Simulation summary

PBE0@PBE run on ZrO2, (100) thin film, thickness of about 8 Å, with substitution of the outermost O by S finished: VBM depth below vacuum = 7.5 eV
HSE03 run on GeSi2N4 (P21/m), (010) surface, 4.4 Å film finished: VBM depth below vacuum = 6.5 eV
GGA-PBE run on monoclinic Ta2Nb4AsP5 (Cm) finished: a-axis lattice constant = 11.95 Å, b = 3.353 Å, lattice parameter c = 10.13 Å
rev-vdW-DF2 run on WMoTe4 (C2/m) finished: V/N = 25 Å³ per atom
r²SCAN+rVV10 run on monoclinic TaMoSe4 (Cm), 2D sheet, N = 5 layers (remark: doubtful) finished: energy of cleavage = 0.5 J m⁻²
GGA-PBE run on (10-10) trigonal HfZr2N3 surface (P-3m1), d_slab = 11.2 Å finished: density of states within about 0.2 eV of the Fermi energy = 0.374 states/eV per atom
GGA-PBE run on Cu3Sn (P63/mmc) finished: a-axis lattice constant = 5.587 Å, lattice parameter c = 4.332 Å
LDA run on HfTiN2 (P-6m2) (remark: doubtful) finished: avg. Fermi velocity vF = 4.338 10⁵ m/s
GGA-PBE run on nickeline (NiAs) (P63/mmc), neutral Ni vacancy, 32-atom cell finished: mean outward relaxation of the nearest neighbours around the defect = -0.040 Å, max. displacement of host atoms = 0.121 Å
r²SCAN run on Nb (Im-3m), (111) surface, 13.2 Å film (remark: doubtful: it includes the strain energy of another functional's geometry) finished: E_surf = 2.5 J m⁻² [experiment: Nb (Im-3m): mean surface energy = 2.1 J/m² (high temperature, near melting point)]
PBEsol+D3(BJ) run on monoclinic InAlO3 (C2/m) (remark: doubtful: it includes the strain energy of another functional's geometry) finished: formation energy from the elements = -2.4 eV atom⁻¹
GGA-PBEsol run on In3GaSeS3, 2D sheet (remark: doubtful) finished: VBM depth below vacuum = 6.3 eV
HSE06@PBE run on ordered BiCl1.5I1.5, 2D sheet (remark: doubtful) finished: VBM depth below vacuum = 7.3 eV
SCAN run on InAlSb2 (P-4m2), neutral Sb vacancy, 32-atom cell, from the pure elements (remark: doubtful: it includes the strain energy of another functional's geometry) finished: E_form = 3.0 eV
PET-MAD-S 1.6 (machine-learned potential) run on tetragonal ordered AlAs0.5P0.5 (P-4m2) finished: V/N = 22 Å³ per atom
GGA-PBE run on cubic In4AsN3 (P-43m), neutral indium vacancy, 32-atom supercell, referenced to the pure elements finished: E_form = 1.6 eV